Computed values

When monoclinic Hf2SnS5Se (Cm) is calculated with DFT-LDA (remark: doubtful: it includes the strain energy of another functional's geometry), the enthalpy of mixing ΔH_mix from the Cm end members Hf3S5Se and Sn3S5Se is 24.60 meV atom⁻¹.